First-principles data

formula	case	method	remark	product energy with respect to the separated reactants [eV]
aminated monoclinic HfO2(001), with 3.8 bridging NH2 and 3.8 bridging OH per nm²	etch step HBr(g) → Br (on 1 Hf) + H (on 1 O) (HBr splitting its H-Br bond, starting over Hf and O), cell area 1.06 nm²	RPBE//r2SCAN+rVV10	not checked against measurements; the surface is metastable, as it has a lower form	-0.57